Compound	Symmetry	Case	Theory	Remark	Result
monoclinic HfO2	P21/c	Ta on Hf's site next to interstitial H, net spin 0 μB at charge 0 and 1 μB at charge -1	r²SCAN	this method missed its lab check	(0/-1) CTL above the VBM 4.25 eV; (0/-1) CTL below the CBM 0.33 eV
quartz (SiO2)	P3221, no. 154	complex formed by a Li interstitial and a B atom occupying a Si lattice site, charge -1, spin 1/2, about C1 symmetry, nucleus: O with 2 Si at 1.59 to 1.66 Å, 1.66 Å from the atom with the most spin	HSE	this charge is never the stable one	isotropic part of the ¹⁷O hyperfine tensor -25.1 MHz; anisotropic ¹⁷O hyperfine coupling constant b (A∥ = a + 2b) -3.21 MHz; quadrupolar coupling constant χ of oxygen-17 -5.49 MHz; η_Q 0.37; local spin population from Voronoi analysis 0.025 electrons; spin-up minus spin-down s occupation in the atom's PAW sphere 0.003 electrons